Simulation summary

rutile SnO2, F atom occupying an O lattice site paired with a Zn atom occupying a Sn lattice site, charge 0, spin 1/2, about Cs symmetry, nucleus: Sn with 6 O at 2.06 to 2.07 Å, 4.81 Å from the atom with the most spin, mean of 2 alike / HSE06 (remark: the isotropic part lacks core polarization) / ¹¹⁹Sn isotropic hyperfine parameter 12.0 MHz / anisotropic ¹¹⁹Sn hyperfine coupling constant b (A∥ = a + 2b) -0.81 MHz